Calculated properties

Ba₂Ir₃O₈ (C2/m, monoclinic), (311̄)-oriented surface by r²SCAN → surface energy 0.92 J/m2
LuSb₃O₉ (Cc, monoclinic) by r2SCAN+rVV10 → bulk elastic modulus 102 GPa
CoNi4 (I4/mmm) by r²SCAN → maximum on-site magnetic moment 2.00 μB, magnetisation μ0M 1.07 T, absolute spin polarisation at the Fermi level 73 %, E(lowest non-FM order) − E(FM) 39 meV per magnetic atom [lab value: Ni0.8Co0.2 (alloy, fcc, Fm-3m): saturation magnetisation 0.91 T]
ZrRhAs (F4̄3m, cubic) by r²SCAN → E_form -1.16 eV atom⁻¹
EuIr2Si2 (I4/mmm) by r²SCAN → bulk elastic modulus 144 GPa
CaSbF₅ (Pbcm, orthorhombic) by diffusion Monte Carlo on cohesion (with LDA's fixed nodes) → DMC atomization energy per atom 4.49 eV atom⁻¹
ordered Ge₀.₅Si₀.₅O₂ (P3₁21, trigonal) by r²SCAN → magnetic moment per atom 0.00 μB/atom
Sr2CaO3 (Fddd) by HSE06 → calculated band gap Eg 4.89 eV
RaMg₂Sb₂ (P3̄m1, trigonal) by AFQMC on the volume (against r2SCAN+rVV10) → relative AFQMC correction to the equilibrium volume -0.9 %
Li₂Nd₃In₄ (Amm2, orthorhombic), (102)-oriented surface by r²SCAN → surface energy 0.97 J/m2
brizziite (NaSbO₃) by diffusion Monte Carlo on cohesion (with LDA's fixed nodes) → DMC atomization energy per atom 4.32 eV atom⁻¹
ZrTa₂C₃ (P3̄m1, trigonal) by r²SCAN → modulus of elasticity in shear 216 GPa, Young's modulus of elasticity 523 GPa